Simulation summary

compound, symmetry, functional, result
Cs1 F6 Mo1 Sn1, "Imma, No. 74", r²SCAN+U, distance to the next valence band of its spin 0.07 eV
Ag1 Gd1 S2, "P41212, No. 92", r2SCAN meta-GGA, distance to the next valence band of its spin 0.00 eV
Br8 Li2 Pu1 Sn1, "P-1, No. 2", r²SCAN+rVV10, distance to the next valence band of its spin 0.11 eV
Al1 Mn1 O8 Pa2, "C2/m, No. 12", r2SCAN meta-GGA, distance to the next valence band of its spin 0.04 eV
Cu7 La1 O12, "Im-3, No. 204", r2SCAN meta-GGA, distance to the next valence band of its spin 0.00 eV
F6 Fe1 Li1 Rb2, "Fm-3m, No. 225", r²SCAN+U, distance to the next valence band of its spin 0.16 eV
Cl1 Eu1 O3 Se1, "Pnma, No. 62", r2SCAN meta-GGA, distance to the next valence band of its spin 0.00 eV
Gd1 Rb1 Se4, "P4/nbm, No. 125", r²SCAN+rVV10, distance to the next valence band of its spin 0.62 eV
Pu1 Se2 Tl1, "R-3m, No. 166", r²SCAN+rVV10, distance to the next valence band of its spin 0.52 eV
12R-Cs2NaFeF6, -, r²SCAN+U, distance to the next valence band of its spin 0.00 eV; distance to the valence top of the other spin 0.20 eV
KSrVF6, P-31c, r²SCAN+U, distance to the next valence band of its spin 0.00 eV
Mn1 S3 Sb1 Tl1, "P21/m, No. 11", r²SCAN+rVV10, distance to the next valence band of its spin 0.10 eV
Ba5 Mn5 O14, "Ama2, No. 40", r²SCAN+U, distance to the next valence band of its spin 0.00 eV
CrSnSbO6, P42nm, r²SCAN+U, distance to the next valence band of its spin 0.00 eV
Fe1 Mg2 O6 Ta1, "R3, No. 146", r²SCAN+U, distance to the next valence band of its spin 0.00 eV
nickel molybdate, "P21/c, No. 14", r²SCAN+U, distance to the next valence band of its spin 0.01 eV
pyrochlore Ca2Ru2O7, -, r2SCAN meta-GGA, distance to the next valence band of its spin 0.00 eV
MnScPaO6, P312, r²SCAN+U, distance to the next valence band of its spin 0.32 eV
Cu2 Na2 Np1 Se4, "C2/m, No. 12", r2SCAN meta-GGA, distance to the next valence band of its spin 0.42 eV
lammerite (Cu3(AsO4)2), P21/c, r2SCAN meta-GGA, distance to the next valence band of its spin 0.00 eV
Ni2 O6 Po1 Rb2, "C2/m, No. 12", r²SCAN+U, distance to the next valence band of its spin 0.00 eV
Fe1 Ga1 In1 O4, "Imma, No. 74", r²SCAN+U, distance to the next valence band of its spin 0.00 eV
Bi1 Ca1 Ni1 O5, "P21/c, No. 14", r²SCAN+U, distance to the next valence band of its spin 0.20 eV
Ca2 O6 W1 Y1, "C2/m, No. 12", r²SCAN+U, distance to the next valence band of its spin 2.31 eV